First-principles data

trigonal Sc4MgSi2 (P31m) / DFT (r2SCAN) (remark: the magnetic order is undecided) / magnetization M: 0.18 μ_B/atom
cubic FeN2 (Pa-3) / hybrid DFT (HSE06) / calculated E_gap: 0.00 eV